{"compound": "Ir(111)-(2×2)-O (θ = 1/4, fcc sites)", "system": "Cl atom (in Cl5W; bonded to W, and to Ir of the surface; one of 2 alike) of reacted WCl6 (split into Cl5W (on Ir and O) and Cl (on Ir)), coverage 0.98 × 10¹⁴ cm⁻²", "method": "r2SCAN ΔSCF on r2SCAN+rVV10 geometries", "remark": "not checked against measurements; other products may be lower", "BE(Cl 2p3/2) + Φ(adsorbate-free surface) − BE(Cl 2p3/2, Cl bonded to W in WCl₆ gas) [eV]": -1.79, "initial-state contribution to the Cl 2p3/2 core-level shift relative to Cl bonded to W in gas-phase WCl₆, with the work function of the adsorbate-free surface added [eV]": 0.39, "Cl 2p3/2 BE shift due to final-state effects, referenced to Cl bound to W in WCl₆ vapor (WF of the adsorbate-free surface added to the BE) [eV]": -2.18}
{"compound": "bare NiSi(010), in the setting Pnma, whose b is the shortest axis", "system": "Cl atom (bonded to Ta; Cl-Ta 2.27 Å) of intact adsorbed TaCl5, coverage 0.89 per nm²", "method": "r2SCAN ΔSCF on r2SCAN+rVV10 geometries", "remark": "not checked against measurements; the thin slab distorts; the surface is metastable, as it has a lower form; at best metastable, as a reacted form is lower", "Cl 2p3/2 BE shift (adsorbate-free surface's work function added, ref. Ta-bound Cl in TaCl₅ gas, 2.32 Å from its non-H neighbor) [eV]": -1.88, "initial-state part of the Cl 2p3/2 shift (relative to Cl bonded to Ta in gaseous TaCl5, 2.32 Å from its heavy neighbour, after adding the adsorbate-free surface's work function) [eV]": 0.35, "final-state (screening) part of the Cl 2p3/2 shift (relative to Cl bonded to Ta in gaseous TaCl5, 2.32 Å from its heavy neighbour, after adding the adsorbate-free surface's work function) [eV]": -2.23}